With HISS, we obtain for interstitial H near the interface of SiO2 on the polar faces of GaN (5.0 Å into the GaN from interface 1, the Ga face, (0001), of GaN against SiO2, bonded to 1 N at charge +1, bonded to 3 Ga at charge -1) (remark: one site in one model; a metastable level in HSE06; the same calculation in HSE06 missed its lab check) an Et − Ev (0/-1), GaN of 2.33 eV.
Calculations on an H interstitial defect near the Al2O3–GaN(0001) interface (depth 2.0 Å in amorphous Al2O3 from interface 2 (N-polar (000-1) GaN/a-Al2O3), q = +1: bonded to 1 O, q = -1: bonded to 2 Al) with TASK (remark: one site in one model; its depth differs with its charge; the same calculation in HSE06 missed its lab check) yield an Et − Ev (+1/-1), GaN of 2.01 eV.